Crystal & Space group & Case & Functional & Remark & Result \\
\hline
Al$_{2}$Au & Fm$\bar{3}$m & Ar interstitial defect ($\mathrm{Ar_{i}}$), ground-state configuration, 8 Al and 6 Au around Ar, gaseous Ar as reservoir & r2SCAN & not checked against measurements & energy of solution ΔE$_{sol}$ (ZPE not included) 6.47 eV; dissolution energy including zero-point vibrational energy 6.51 eV \\
TiSi$_{2}$ & Cmcm & substitutional Ir on the Si site ($\mathrm{Ir_{Si}}$), lowest-energy inequivalent site & RPBE on r2SCAN geometries & not checked against measurements & dissolution energy of Ir with elemental bulk Ir and Si as reference states -0.60 eV \\
Nb$_{2}$N & P$\bar{3}$1m & one Cl atom captured by the Nb monovacancy, relative to the vacancy-free host, Cl adjacent to 5 Nb and 4 N, HCl as Cl source and H$_{2}$ as by-product, pure Nb as reservoir for the removed Nb & PBEsol on rescaled r2SCAN geometries & not checked against measurements & energy of solution ΔE$_{sol}$ (ZPE not included) 3.93 eV; solution energy E$_{sol}$ with r²SCAN ZPE 3.93 eV \\
MoP & P$\bar{6}$m2 & substitutional Mn on the P site ($\mathrm{Mn_{P}}$), Δμ$_{i}$ ≤ 0 and vacancy E$_{f}$ ≥ 0 as the only bounds on the rich limits, no limits from other compounds & PBEsol on r2SCAN geometries & not checked against measurements & heat of solution of bulk manganese at the Mo-rich limit 1.98 eV; heat of solution of bulk manganese at the P-rich limit 3.50 eV \\